First-principles data

LAK on r2SCAN geometries gives an In atom (bonded to 5 O at 2.04 to 2.38 Å) in amorphous InGaZnO4 of low density (4.75 g/cm³) (defect-free, quenched sample 2) (remark: such values missed their lab check, which had only other elements; a learned potential made the glass) a quadrupole coupling C_Q of ¹¹⁵In of -188 MHz.